We ran ωB97X-D3(BJ) on gaseous BMe3(SMe2)⁺ (doublet, cation of: (dimethyl sulfide)trimethylboron) and found that its shortest B-C distance (center to ligand) is 1.571 Å, its longest B-C distance (center to ligand) is 2.091 Å, its B-S distance is 1.947 Å, its smallest C-B-C angle is 100 degrees, its largest C-B-C angle is 125 degrees and its smallest C-B-S angle is 97 degrees.